First-principles data

reaction Ru(CH3C(O)CHC(CH2)O)(acac)(CO)2* → Ru(acac)(CO)2* + CH3C(O)CHC(CH2)O* on Ru(10-11), acac: acetylacetonate by optB88-vdW//rev-vdW-DF2 (remark: this method puts whole depositions too far uphill) -> surface reaction energy ΔE, each adsorbate in its own cell -0.89 eV